## monoclinic KMnS2 (potassium manganese sulfide) (C2/c), under uniaxial strain of +1.6% in the [100] direction
PBE results
largest atomic spin magnetic moment: 1.715 μB
strain-induced change in total energy: 0.388 meV/atom
uniaxial stress (+ tensile, − compressive): 0.376 GPa

## Pb2ZrTiS6 (Amm2)
PET-OMat-S (machine-learned potential) results
remark: without LO-TO splitting
highest optical phonon frequency at Γ: 383 cm⁻¹

## rhombohedral NaNO3 (R32), +2.25% shear, axes [1-100] and [0001]
PBE results
lowest q = 0 optical phonon frequency ν_opt (minus sign if imaginary): 45.41 cm⁻¹
orientationally averaged electronic relative permittivity εr,∞: 2.200
directionally averaged long-wavelength refractive index: 1.483
measured: unstrained NaNO3 (nitratine, R-3c): refractive index 1.5 (at 589 nm, mean refractive index)

## GaSc3O6 (R3)
HSE06 results
computed minimum vertical band gap: 6.275 eV